First-principles data

Ag2GaAlO4 (space group #7) by HSE06 => mass that the first step gives off as O2 2.1 %
Sc2IrO6 (space group #150) by r2SCAN => density 5.97 g/cm³, energy above competing phases 23 meV/atom, cohesive energy 6.00 eV/atom
Ba2Ta15O32 (space group R-3) by r2SCAN => formation energy -3.01 eV per atom
AgMgInSe3 (space group #20) by r2SCAN+rVV10 => shear modulus 14 GPa, Young's modulus 38 GPa
half-Heusler TiPdSn (space group #216), (110) surface plane, slab: large by BEEF-vdW, on RPBE's structures => adsorption energy of CO by BEEF-vdW -1.57 eV
Mg2Ag6Ga3 (space group P-1) by r2SCAN => shear modulus 26 GPa, Young's modulus 70 GPa
TiSiO4 (space group #216) by r2SCAN => bulk modulus 121 GPa
CdSbBr (space group #11) by rev-vdW-DF2 => density 5.65 g/cm³, energy above competing phases 42 meV/atom
Cd2Sn2SbP3 (space group #5) by r2SCAN+rVV10 => volume 27.3 Å³ per atom
Zr2MoPd (space group #123) by r2SCAN+rVV10 => magnetic moment 0.00 μB per atom
ordered In0.5Ga0.5Br2 (space group #13) by G₀W₀@r2SCAN (with r2SCAN's spin-orbit coupling added) => computed least direct gap by G0W0 with spin-orbit coupling 4.91 eV, computed excess of the least direct gap over the band gap by G0W0 with spin-orbit coupling 0.11 eV
V3GaC2 (space group P63/mmc), (10-10) surface by r2SCAN (remark: on (10−10), next to V) => barrier to splitting adsorbed NH3 in r2SCAN 1.22 eV, barrier to splitting gaseous NH3 in r2SCAN 0.21 eV, transition-state energy for splitting NH3 in r2SCAN 0.214 eV